Simulation summary

At the transition-state theory on rev-vdW-DF2//r²SCAN+rVV10 level, the ligand transfer O* + MoF6 → O-MoF5* + F*, which hands F to a top Ti atom (originally bonded to 5 O) on uncovered (110) surface of TiO2 in the rutile structure (1.15 nm² cell) (remark: not checked against measurements; a barrierless path may exist; sensitive to the slab's thickness) shows a log10 of the rate per vacant site in s⁻¹ for barrier crossing from the gas phase, 1 Torr and 150 °C of 1.3, a log10 of the rate per vacant site in s⁻¹ for barrier crossing from the gas phase, 1 Torr and 250 °C of 1.2 and a log10 of the rate per vacant site in s⁻¹ for barrier crossing from the gas phase, 1 Torr and 350 °C of 1.2.

According to optB86b-vdW on r²SCAN geometries, iridium incorporated on the silicon sublattice in pentatitanium trisilicide (P63/mcm, hexagonal) (rich limits set by the pure elements or spontaneous vacancies, ignoring other compounds) (remark: not checked against measurements) has an Ir impurity formation energy in the Ti-rich limit, referenced to bulk Ir of -1.28 eV and an Ir impurity formation energy in the Si-rich limit, referenced to bulk Ir of 0.79 eV.

At the HSE06 level, H_i near the SiO2/Si(001) interface in model 2 (7.0 Å into the Si from interface 2, bonded to 2 Si at charge +1, bonded to 1 Si at charge -1) (remark: one site in one model; a metastable level; its depth differs with its charge; this method missed its lab check) shows a (0/-1) charge transition level above the Si VBM of 0.68 eV, a (0/-1) charge transition level below the CBM of Si of 0.45 eV, a (0/-1) charge transition level above the a-SiO2 VBM of 4.43 eV and a (0/-1) charge transition level below the CBM of amorphous SiO2 of 3.05 eV.

According to DD-RSH-CAM, ruthenium in an interstitial position in silicon carbodiimide nitride (Aea2, orthorhombic) (remark: a lower state may be missing; less sure for a partly filled d or f shell; the carriers may be the host's own; a charge may not be stable; this method missed its lab check) has a trap level E_t − E_v (+3/+2) of 0.76 eV, a trap depth E_c − E_t (+3/+2) of 6.69 eV, a trap level E_t − E_v (−2/−4) of 6.24 eV and a trap depth E_c − E_t (−2/−4) of 1.21 eV.

According to r²SCAN, GaN (F-43m) (in tension along [111], other stresses relaxed) has a volume strain ε_V in tension at ε = 13.6% of 10.9 %, a volume strain ε_V in tension at ε = 15% of 12.4 % and a volume strain ε_V in tension at ε = 17.5% of 15.5 %.

According to HSE06, a Si dangling bond (backed by two Si and one Ge, a centre of the Pb family) with B in place of the Si near the interface of SiO2 on Si0.75Ge0.25(001) strained to Si (0.9 Å into the Si0.75Ge0.25 from interface 1) (remark: one site in one model) has a net spin moment of the cell at charge -1 of 1 Bohr magnetons, a nearest-neighbour distance of the B atom (B–Si), q = -1 of 1.940 Å, an intrinsic atomic orbital charge, B atom, q = -1 of -0.78 e and a largest atomic Hirshfeld spin population, on B, charge state -1 of 0.46 Bohr magnetons.

At the rev-vdW-DF2 level, the reaction Al(C2H5)(EtCp)* → Al(EtCp)* + C2H5* on Al/Ru-terminated RuAl(110) shows an Al–C distance in the transition state, breaking bond of 2.49 Å, a magnitude of the TS imaginary frequency with the slab atoms held fixed of 91 cm-1, a Bader charge on the adsorbate in the transition state (net) of 0.15 e and a zero-point energy contribution to the forward activation barrier of -0.04 eV.

According to RPBE//r²SCAN+rVV10, the reaction OH* + H* → H2O(g) (recombinative desorption) at two neighbouring top atoms (In-OH and In-H) on otherwise H-covered InN(0001) (H on three top atoms in four, 1.30 nm² cell) (remark: r2SCAN+rVV10 missed its lab check on barriers; a structure isn't fully relaxed; its electronic state is in doubt; the surface rearranged as it relaxed) has an activation energy of the reverse reaction starting from the adsorbed products of 0.82 eV.

At the transition-state theory on RPBE//r²SCAN+rVV10 level, the etch step (*Ge)GeF3 → *GeF + GeF2(g) (GeF2 leaving; once the site has reacted with 2 HF) on Ge(110), with one H on each top Ge atom (1.36 nm² cell) (remark: r2SCAN+rVV10 missed its lab check on barriers) shows a log10 of the barrier-crossing rate constant in s⁻¹ at 25 °C of 6.6, a log10 of the barrier-crossing rate constant in s⁻¹ at 250 °C of 9.5 and a log10 of the barrier-crossing rate constant in s⁻¹ at 600 °C of 11.1.

At the TASK level, Sb on Si's site near the interface of SiO2 on Si3N4 (1.3 Å into the amorphous SiO2 from interface 2, at a site bonded to 1 N + 3 O) (remark: one site in one model; the same calculation in HSE06 missed its lab check) shows a (0/-1) charge transition level above the a-Si3N4 VBM of 0.52 eV.

According to PBEsol on HSE06 geometries, an N vacancy (charge -1; 4.0 Å into the amorphous Si3N4 from the interface at the N face (000-1) of Al0.25Ga0.75N; nearest its centre are Si at 1.3 Å, Si at 2.1 Å and N at 2.3 Å) in a stack of Si3N4/Al0.25Ga0.75N structure with polar interfaces (remark: atoms' shifts narrowly missed their lab check; one small model of the interface; a bond of the stack has broken) has an initial-state N 1s binding energy shift due to the defect, for a single atom 2.8 Å from the defect centre of -0.35 eV, an initial-state N 1s core-level shift (CLS) in binding energy due to the defect for a single atom at 3.0 Å from its centre (lower in value of 2 inequivalent sites there) of -0.39 eV, a mean initial-state N 1s core-level shift (CLS) in binding energy due to the defect for 2 atoms at 3.0 Å from its centre (higher in value of 2 inequivalent sets there) of -0.25 eV, an initial-state Si 2p binding energy shift due to the defect, for a single atom 3.0 Å from the defect centre of -1.59 eV, an initial-state Si 2p core-level shift (CLS) in binding energy due to the defect for a single atom at 3.1 Å from its centre (lower in value of 2 inequivalent sites there) of -0.36 eV and a defect-induced Si 2p XPS binding energy shift in the initial-state approximation for the one atom of the higher-valued of 2 types located 3.1 Å from the center of the defect of -0.12 eV.

According to r²SCAN+rVV10 with HSE06 band edges, niobium incorporated on the magnesium sublattice in ordered Mg0.75Cd0.25Te (P-43m, cubic) (an ordered alloy) (remark: such peaks were too low in GaN) has a luminescence band maximum for radiative capture of a hole by the defect with charge 0 of 1.65 eV.

At the rev-vdW-DF2 level, the reaction Rh(C2H4)2(acac)* → Rh(CH3C(O)CHC(CH2)O)(C2H4)2* + H* on Rh(111) precovered with 5.1 C2H5 per nm² (1.57 nm² cell, acac: acetylacetonate) (remark: the barrier may be too high, as the path starts above the reactants' lowest state) shows a C–H distance in the transition state, breaking bond of 1.62 Å, a magnitude of the TS imaginary frequency with the slab atoms held fixed of 928 cm-1, a Bader charge on the adsorbate in the transition state (net) of -0.13 e and a zero-point energy contribution to the forward activation barrier of -0.16 eV.

At the r²SCAN+rVV10//rev-vdW-DF2 level, the reaction CHCN* → CH* + CN* on Ni/Si-terminated NiSi(010) (axes b < a < c) (remark: not checked against measurements) shows a ΔE_r (each adsorbed species calculated separately) of -0.22 eV.

At the r²SCAN level, an unsupported Ø 0.78 nm nanowire with [110] axial orientation, made of tantalum mononitride (Fm-3m, cubic) (14 atoms per repeat, as Ta7N7) (remark: this method missed its lab check on elements' work functions; magnetic here, unlike the bulk, perhaps spuriously) shows an electron work function of 4.01 eV.

According to r²SCAN ΔSCF, Si on Hf's site next to Zr on Hf's site in monoclinic HfO2 (P21/c) (charge 0, atom: O with 1 Si at 1.70 Å, 1 Zr at 2.37 Å and 2 Hf at 2.43 to 2.77 Å, 1.7 Å from the defect) (remark: such values missed their lab check) has an O 1s core-level shift relative to the same site in the perfect crystal of 0.32 eV, an O 1s core-level binding energy shift relative to the average over O sites in the perfect crystal of 0.56 eV, an O 1s initial-state CLS vs. the equivalent site in defect-free bulk of 0.21 eV and a final-state contribution to the O 1s core-level shift relative to the same site in the perfect crystal of 0.11 eV.

According to HSE06 ΔSCF on r²SCAN+rVV10 geometries, a surface Zr atom (bonded to 6 O, and to N of the adsorbate; 1.1 Å below the adsorbate-free surface's top heavy atom) beside intact adsorbed Zr(NMe2)4 on hydroxylated monoclinic ZrO2 (-111) facet with 4.5 μ-OH groups per nm² (coverage 0.75 per nm²) (remark: its lab check passed, but had no case like this; its calibration, in a metal, may not carry over; a bond of the surface opens; less sure for a transition metal in a compound) has a binding energy E_b of the zirconium 3d5/2 level with respect to the vacuum level of the surface without adsorbates (calibrated to one measured line) of 186.40 eV.

At the DD-r²SCAN level, chlorine incorporated on the arsenic sublattice in gallium(III) arsenide (net spin 1 μB at charge +1 and 0 μB at charge 0) (remark: one charge is never the lowest (negative U); from an extrapolated curve; such values missed their lab check) shows a Franck–Condon relaxation energy in charge state +1 after a vertical transition from charge state 0 of 1.17 eV.

At the optB88-vdW//rev-vdW-DF2 level, OH adsorbed on Mo(321) precovered with 6.3 Br per nm² (1.11 nm² cell) (remark: the same calculation in rev-vdW-DF2 missed its lab check on clean surfaces) shows an E_f (vs. H2O(g), H2(g)) of -1.37 eV and a change in adsorption energy relative to the clean surface (positive = weaker binding) of 0.49 eV.

According to HSE06 ΔSCF on r²SCAN geometries, an In atom (with a share of the trapped electrons; neighbours O at 2.14, 2.23 and 2.24 Å; nearest metal In at 2.93 Å; 2.0 Å from the defect) at an O vacancy with one H 3.7 Å away (charge -1; as H on metal; the missing O was bonded to 1 In and 2 Ga; the metals nearest to the vacant site are In at 1.5 Å, In at 2.0 Å, In at 2.4 Å, In at 3.3 Å and Ga at 3.3 Å) in amorphous In-Ga-O with In:Ga = 1:1 (remark: not checked against measurements; a learned potential made the glass; it may ionize in a larger cell; metals trap two of the electrons, and in HSE06 such forms are almost never as stable as charge +1; without the cell's charged background, about 0.2 eV higher per unit of positive charge) has an In 3d core-level binding energy shift relative to the In average in the defect-free film of -0.71 eV.

According to TASK, an As vacancy near the interface of Al2O3 on As-terminated GaAs(001) (0.7 Å into the GaAs from interface 1, the upper As-terminated (001) face of GaAs against Al2O3) (remark: one site in one model; one charge is only metastable; the defect moves or rebonds away from this site; includes a wider rearrangement of the stack; the same calculation in HSE06 missed its lab check) has a Fermi level position above the GaAs VBM where the stable charge state changes between +1 and 0 of -0.57 eV.

At the DD-r²SCAN level, N on O's site next to N on O's site in ZrSiO4 (I41/amd) (in its lowest form at each charge) (remark: the pair may not be bound; not checked against measurements) shows a minimum principal component of the elastic dipole tensor, charge state -2, Fermi level at the valence band maximum (positive for expansion) of 9.1 eV, a median eigenvalue of P_ij for q = -2 and E_F = E_v (positive = lattice expansion) of 9.9 eV and a largest principal value of the elastic dipole tensor in charge state -2 with the Fermi level at the VBM (positive for lattice expansion) of 16.4 eV.

At the r²SCAN level, a defect pair of a silicon-site vacancy and oxygen in an interstitial position in 4H-silicon carbide (on the quasi-cubic site of Si, net spin 1 μB at charge -1 and 0 μB at charge -2, in a metastable form at charge -1) (remark: the same atoms are lower as another defect; such barriers missed their lab check, and real ones can be far lower) shows a classical electron capture barrier at charge -1 from the configuration coordinate diagram of 0.00 eV and an E_b (Marcus), electron capture, q = -1 of 0.00 eV.

At the PBE0-D3(BJ)//ωB97X-D3(BJ) level, the gas-phase ligand exchange SiBr4 + BCl3 → SiBr3Cl + BBrCl2 (remark: not checked against measurements) shows a Δ‡H at 298 K (singlet PES, referenced to separated reactants) of 127.0 kJ/mol.